Compound, Symmetry, Functional, Result
monoclinic H3 K1 Li2 O3, P2₁/m, r2SCAN+rVV10, nearest neighbours (O–H) 0.96 Å; nearest neighbours (Li–O) 1.88 Å; nearest neighbours (K–O) 2.78 Å
tetragonal Be2 Dy2 Ge1 O7, P-42₁m, r²SCAN, nearest neighbours (Be–O) 1.56 Å; nearest neighbours (Ge–O) 1.74 Å; nearest neighbours (Dy–O) 2.25 Å
hexagonal La1 P3 Zn3, P6₃/mmc, r²SCAN, nearest neighbours (Zn–P) 2.34 Å; nearest neighbours (La–P) 2.96 Å
rhombohedral F6 In1 Sc1, R-3, r²SCAN, nearest neighbours (Sc–F) 2.02 Å; nearest neighbours (In–F) 2.07 Å
NaCuTe, P4/nmm, r²SCAN, nearest neighbours (Cu–Te) 2.69 Å; nearest neighbours (Na–Te) 3.17 Å
rhombohedral Cr1 Mo2 O6 V1, R3, r2SCAN+U, nearest neighbours (Cr–O) 1.98 Å; nearest neighbours (V–O) 1.99 Å; nearest neighbours (Mo–O) 2.11 Å
triclinic Ag2 As1 P1 Se4, P1, r2SCAN+rVV10, nearest neighbours (P–Se) 2.25 Å; nearest neighbours (As–Se) 2.36 Å; nearest neighbours (Ag–Se) 2.58 Å
tetragonal Mg1 Te1, P4₂/mnm, r2SCAN+rVV10, nearest neighbours (Mg–Te) 2.77 Å